* Cu4Sn2Ti3 [P-62m]: r2SCAN bulk modulus B 129 GPa
* AlGaPt4Sc2 [Amm2]: r2SCAN mean imaginary dielectric constant ε₂ due to interband transitions at wavelengths of 800 to 2500 nm 23